Calculations on AlLa$_2$O$_6$Sc (P4/mmm) (at 2 GPa) with PBE yield a CBM effective mass of 0.63 m_0. Calculations on BiSb$_5$Tl$_6$ (P-4m2) (uniaxially strained by -3% along [100]) with r2SCAN yield a mean atomic volume of 37.7 Å^3/atom. Calculations on AgAu$_2$Cu$_3$Sn$_2$ (Amm2) with PBE yield a formation energy per atom of 0.01 eV atom⁻¹. With r2SCAN, we obtain for AgAlCuPt (Pmmm) a mean density of states in a window of roughly ±0.2 eV centred on E$_F$ of 0.339 states/eV per atom and an average Fermi velocity of 7.814 10⁵ m/s. With SevenNet-0 (machine-learned potential), we obtain for MoTi (R-3m) (at 6 GPa) (remark: doubtful: it relaxed to a cell whose proportions differ from the given one's by over 8%) a mean atomic volume of 16.0 Å^3/atom. With Tersoff (force field), we obtain for ordered Si$_{0.5}$Ge$_{0.5}$ (P6$_3$/mmc) (uniaxially strained by +1.2% along [11-20]) a lowest zone-center optical phonon frequency (negative if imaginary) of 75.98 cm⁻¹. Calculations on ordered Mg$_{0.5}$Zn$_{0.5}$WO$_4$ (P2) (+3% (001) biaxial strain) with GW (G0W0 from PBEsol) yield a computed bandgap of 4.68 eV. With PBE+D4, we obtain for AlGaP2 (P3m1) (+1% biaxial strain in the (0001) plane) a CBM effective mass of 0.15 m_0.